Computed values

Within r2SCAN meta-GGA, tetragonal Y3MgPd4 (P4/mmm, #123) is found to have a shear modulus of 32.2 GPa, a Young's modulus of 86.6 GPa, a Poisson ratio (ν) of 0.35, a mass per unit volume of 7.37 g/cm³, a B of 94.2 GPa and a universal anisotropy index A^U of 0.08.
Within r2SCAN meta-GGA, tetragonal ScRh3 (I4/mmm, #139) is found to have a CIELAB lightness of 83, a color coordinate a* of -1, a color parameter b* of 3 and a C* value in CIELAB color space of 3.